Relaxed structures from a DFT study of the aqueous equilibrium [Mg(NO3)(H2O)5]⁺ ⇌ [Mg(NO3)(OH)(H2O)4] + H⁺; ligand, in any protonation state: nitrate

They can include metastable forms and fragments. Learned potentials proposed many of the starting structures.

A dissolved species (9 H, 1 Mg, 1 N and 8 O atoms, singlet), relaxed in B3LYP-D4 in a continuum of water:
19
pbc="F F F"
Mg 0.149 0.36 -0.29
O 0.873 -1.69 -0.329
N 0.675 -2.72 0.374
O -0.172 -2.694 1.297
O 1.322 -3.749 0.142
O -1.36 -0.259 -1.656
O 1.522 0.718 1.302
O -1.233 -0.208 1.192
O 1.407 0.931 -1.674
O -0.651 2.313 -0.083
H -2.293 -0.221 -1.395
H -1.322 0.121 -2.547
H 2.316 1.221 1.059
H 1.205 1.116 2.128
H -0.986 -1.136 1.419
H -1.232 0.283 2.028
H 1.806 0.252 -2.232
H -1.608 2.413 0.045
H -0.418 2.949 -0.778

A dissolved species (7 H, 1 Mg, 1 N and 7 O atoms, singlet), relaxed in B3LYP-D4 in a continuum of water:
16
pbc="F F F"
Mg -0.057 0.337 -0.126
O -1.909 -0.038 1.088
N -1.511 -1.188 1.421
O -0.383 -1.541 0.962
O -2.172 -1.924 2.145
O 1.798 -0.368 -0.8
O 0.813 1.014 1.672
O -1.084 -0.611 -1.707
O -0.284 2.07 -0.946
H 1.421 0.426 2.147
H 1.897 -1.317 -0.979
H 0.023 2.857 -0.479
H -0.885 -1.535 -1.926
H -1.101 -0.141 -2.555
H 2.186 0.079 -1.57
H 1.25 1.88 1.655

A dissolved species (5 H, 1 Mg, 1 N and 6 O atoms, singlet), relaxed in B3LYP-D4 in a continuum of water:
13
pbc="F F F"
Mg 0.253 -0.266 -0.261
O -1.72 0.513 0.445
N -2.308 -0.089 -0.498
O -1.551 -0.758 -1.272
O -3.516 -0.037 -0.661
O 1.46 -1.297 -1.316
O 0.813 1.664 -0.51
O 0.542 -0.911 1.637
H 1.701 1.93 -0.796
H 2.402 -1.295 -1.106
H 1.358 -1.343 1.934
H 0.126 -0.526 2.424
H 0.44 2.413 -0.021

A dissolved species (9 H, 1 Mg, 1 N and 8 O atoms, singlet), relaxed in B3LYP-D4 in a continuum of water:
19
pbc="F F F"
Mg -0.171 0.538 -0.202
O 0.909 -0.675 1.222
N 1.196 -1.908 1.199
O 1.81 -2.405 2.15
O 0.853 -2.603 0.216
O 0.988 -0.465 -1.687
O 1.443 1.877 0.111
O -1.572 -1.071 -0.273
O -1.105 1.276 1.563
O -1.105 1.784 -1.382
H 1.053 -1.411 -1.456
H 0.654 -0.436 -2.597
H 1.271 2.807 -0.107
H 1.876 1.892 0.979
H -2.195 -1.077 -1.017
H -1.105 -1.925 -0.314
H -1.956 1.721 1.425
H -1.252 0.663 2.301
H -1.591 1.419 -2.132

A dissolved species (9 H, 1 Mg, 1 N and 8 O atoms, singlet), relaxed in B3LYP-D4 in a continuum of water:
19
pbc="F F F"
Mg 0.2 0.462 0.286
O 0.161 -1.949 -2.196
N -0.818 -2.049 -1.421
O -0.988 -1.195 -0.507
O -1.626 -2.979 -1.543
O 1.538 -1.011 1.024
O 1.365 0.371 -1.468
O 0.976 2.078 1.069
O -1.021 0.023 1.967
O -1.296 1.625 -0.664
H 1.057 -0.433 -1.948
H 2.471 -0.944 0.765
H 1.547 -1.179 1.98
H 1.281 1.108 -2.092
H 1.861 2.011 1.45
H -1.874 -0.423 1.846
H -1.191 0.751 2.585
H -2.163 1.232 -0.849
H -1.481 2.499 -0.285

A dissolved species (7 H, 1 Mg, 1 N and 7 O atoms, singlet), relaxed in B3LYP-D4 in a continuum of water:
16
pbc="F F F"
Mg -0.049 0.189 0.61
O -1.07 -0.312 -1.13
N -0.82 -0.196 -2.372
O -1.645 -0.616 -3.188
O 0.247 0.333 -2.744
O 1.539 -1.083 0.806
O 1.256 1.423 -0.46
O -1.149 -1.321 1.557
O -0.754 1.488 1.836
H 1.084 1.221 -1.407
H 1.565 -1.853 1.395
H 2.458 -0.858 0.595
H 1.138 2.381 -0.361
H -1.369 -2.148 1.1
H -1.959 -1.056 2.022
H -0.472 2.407 1.74

A dissolved species with 12 outer waters (33 H, 1 Mg, 1 N and 20 O atoms, singlet), relaxed in B3LYP-D4 in a continuum of water:
55
pbc="F F F"
Mg 0.703 -0.372 -0.592
O 1.166 -2.225 0.419
N 1.727 -3.291 0.053
O 1.862 -4.215 0.882
O 2.143 -3.423 -1.113
O 2.294 -0.757 -1.935
O 2.052 0.456 0.86
O -0.49 -1.459 -1.922
O -0.887 -0.263 0.78
O 0.337 1.461 -1.344
H 2.399 -1.73 -1.906
H 3.15 -0.397 -1.601
H 1.86 1.414 0.959
H 2.07 0.082 1.786
H -1.439 -1.498 -1.659
H -0.473 -1.169 -2.869
H -1.057 0.634 1.155
H -0.909 -0.867 1.57
H 0.866 1.635 -2.135
O 2.076 -0.445 3.392
H 1.275 -0.003 3.754
H 1.864 -1.404 3.426
O -0.324 0.744 4.189
H -0.637 1.366 3.488
H -0.504 1.175 5.037
O -2.973 -1.375 -0.72
H -2.381 -0.938 -0.07
H -3.499 -0.634 -1.103
O -1.995 2.291 -2.002
H -1.065 1.958 -1.709
H -2.022 3.238 -1.803
O 4.42 0.265 -0.528
H 4.729 1.149 -0.781
H 3.674 0.422 0.099
O 1.275 -3.139 3.4
H 1.44 -3.779 4.108
H 1.486 -3.599 2.557
O -4.271 0.819 -1.796
H -3.473 1.407 -1.818
H -4.869 1.226 -1.152
O 1 2.997 0.596
H 0.747 2.496 -0.263
H 1.344 3.865 0.34
O -1.113 2.184 2.006
H -1.893 2.755 1.954
H -0.379 2.661 1.535
O -1.992 1.597 -4.636
H -2.904 1.37 -4.871
H -2.038 1.9 -3.693
O -0.374 -0.605 -4.496
H -0.69 -1.259 -5.138
H -0.985 0.17 -4.592
O -1.097 -1.702 3.069
H -0.915 -0.909 3.618
H -0.314 -2.279 3.211

A dissolved species with 12 outer waters (31 H, 1 Mg, 1 N and 19 O atoms, singlet), relaxed in B3LYP-D4 in a continuum of water:
52
pbc="F F F"
Mg -0.339 0.2 0.5
O -1.746 0.033 2.322
N -1.368 -1.141 2.546
O -0.507 -1.618 1.748
O -1.802 -1.806 3.487
O 1.054 -0.556 -0.805
O 1.116 0.804 1.86
O -1.861 -0.719 -0.589
O -0.794 1.987 -0.183
H 1.736 0.097 2.17
H 1.316 -1.505 -0.849
H -0.47 2.76 0.311
H -1.674 -1.669 -0.805
H -1.968 -0.289 -1.465
H 1.8 0 -1.117
H 1.7 1.523 1.523
O -2.09 0.652 -3.074
H -1.222 1.114 -3.058
H -2.67 1.254 -2.547
O -1.269 -3.229 -1.458
H -0.302 -3.303 -1.307
H -1.374 -2.902 -2.382
O 0.223 2.164 -2.543
H 0.089 3.066 -2.871
H -0.174 2.149 -1.593
O -1.823 -2.016 -3.898
H -1.125 -2.001 -4.57
H -1.946 -1.075 -3.639
O 1.465 -3.244 -0.789
H 1.581 -3.46 0.168
H 2.178 -3.7 -1.261
O 2.69 2.747 0.719
H 3.578 2.937 1.056
H 2.81 2.349 -0.18
O 2.672 1.484 -1.686
H 3.371 1.485 -2.357
H 1.846 1.815 -2.135
O 2.885 -1.121 2.686
H 3.695 -1.044 2.159
H 2.512 -2.002 2.451
O 1.532 -3.433 1.946
H 1.487 -4.242 2.478
H 0.667 -2.982 2.057
O -3.216 2.286 -1.162
H -3.338 3.218 -1.395
H -2.301 2.234 -0.732
O -3.762 -0.48 5.146
H -3.096 -0.92 4.581
H -3.945 -1.122 5.848
O 0.445 4.296 1.152
H 1.307 3.857 0.971
H 0.428 5.066 0.565
